Compound & Symmetry & System & Method & A(¹³C) principal value (smallest in magnitude) [MHz] & ¹³C hyperfine tensor eigenvalue with the second-largest absolute value [MHz] & Principal ¹³C hyperfine coupling constant of largest magnitude [MHz] & Core polarisation term of the ¹³C isotropic HFCC [MHz] \\
\hline
diamond (C) & - & (Mg$_{\mathrm{C}}$–V$_{\mathrm{C}}$) defect complex, charge -2, spin 1, about D3d symmetry, nucleus: C with 4 C at 1.53 to 1.55 Å, 2.42 Å from the atom with the most spin, mean of 12 alike & HSE06 & 4.29 & 4.34 & 7.81 & -1.07 \\
3C-SiC & F-43m & C on Si's site next to a vacancy of Si, 3C polytype, charge -1, spin 3/2, about Cs symmetry, nucleus: C with 1 C at 1.67 Å and 3 Si at 1.91 to 1.93 Å, 2.55 Å from the atom with the most spin & HSE06 & 14.2 & 14.2 & 19.0 & -1.29 \\